* Mn2TbSi2 (space group I4/mmm, tetragonal): PBEsol+DMFT (remark: not the ground state) maximum long-time d-shell magnetic moment in the paramagnetic phase 1.805 μ_B, largest instantaneous d-electron local moment 2.533 μ_B